First-principles data

Crystal & Symmetry & System & Functional & Remark & ω$_{max}$(Γ) [cm-1] & expt. \\
\hline
CuCo & P4/nmm & - & PBEsol & without LO-TO splitting & 279 & - \\
SnGe$_3$ & P6$_3$mc & +1% biaxial strain in the (0001) plane, other dimensions held & MACE-MPA-0 (machine-learned potential) & without LO-TO splitting & 232 & - \\
Mo$_2$S$_3$Se & P3m1 & -3% uniaxial strain along [1-100] & PBE+D3(BJ) & without LO-TO splitting & 466 & - \\
Mo$_2$W$_2$Se$_7$Te & P3m1 & - & GFN1-xTB (tight binding) & without LO-TO splitting & 309 & - \\
ZrLi$_2$TeO$_6$ & R3 & +1.6% biaxial strain in the (0001) plane & PBE & without LO-TO splitting & 759 & - \\
SbB$_3$O$_6$ & C2 & - & SevenNet-l3i5 (machine-learned potential) & without LO-TO splitting & 1402 & - \\
CdCu2O3 & P3m1 & - & SevenNet-l3i5 (machine-learned potential) & without LO-TO splitting & 448 & - \\
Ni$_3$Pt$_2$Fe$_3$ & P4mm & - & EAM (force field) & without LO-TO splitting & 280 & - \\
Ga$_2$Nb & P6/mmm & - & r²SCAN & without LO-TO splitting & 218 & - \\
In2O & Pn-3m & - & SevenNet-l3i5 (machine-learned potential) & without LO-TO splitting & 232 & - \\
Ti$_2$HfPb$_3$O$_9$ & Cmm2 & - & SevenNet-0 (machine-learned potential) & without LO-TO splitting & 729 & - \\
rock-salt AlP & Fm-3m & - & GFN1-xTB (tight binding) & without LO-TO splitting & 208 & AlP (F-43m): zone-centre TO phonon 54.6 meV (300 K) \\
SnSi$_4$C$_5$ & R3m & at 3 GPa & PBE & without LO-TO splitting & 923 & - \\
SnSi$_3$ & R-3m & on the lattice of GeSi3 & GFN1-xTB (tight binding) & without LO-TO splitting & 579 & - \\
AlGa$_4$InAs$_6$ & P3m1 & - & MACE-MPA-0 (machine-learned potential) & without LO-TO splitting & 335 & - \\
4H-germanium carbide & - & +1% biaxial strain in the (0001) plane & r²SCAN & without LO-TO splitting & 776 & - \\